WO3 in the amorphous state, one Ar atom, most stable site in a single supercell, center 3.2 Å from the nearest unperturbed host atom, shortest guest–host distance d(Ar–O) = 3.26 Å, static by r²SCAN+rVV10 (remark: a learned potential made the glass; bonds of the glass change; its cells are open ones, with large voids; counted from a lower form of the glass) -> q_Bader(Ar) 0.00 e, max. atomic displ. (host atoms) 0.47 angstrom, ΔE_strain of the amorphous host 0.00 eV
Ru in P63/mmc, Ar migration by the interstitial mechanism, at the highest saddle for diffusion in three dimensions, Ar next to 5 Ru by DFT-r2SCAN -> Ar Bader charge -0.29 e, Bader atomic volume of argon 10.9 Å3